First-principles data

According to r2SCAN+rVV10 shifted to the HSE06 gap, Sr3Te2Se (P-3m1) has a theoretical absorption onset relative to the band gap of 0.74 eV, a direct absorption onset at α = 10 μm⁻¹ of 3.43 eV, a direct optical absorption coefficient α at λ = 589 nm of 0.00 per μm and an ideal solar cell efficiency η (thickness L = 0.5 μm, direct absorption) of 2.0 %.
At the r2SCAN+U level, NiMnV4O12 (C2) shows a K0 of 62 GPa.